DFT results

[DFT-HSE06] Cu2CaGeS4 (space group I-42m): calculated smallest direct gap = 2.574 eV
[DD-r2SCANH] MgZn2S3 (space group P3m1), +0.5% biaxial strain in the (0001) plane: calculated smallest direct gap = 4.145 eV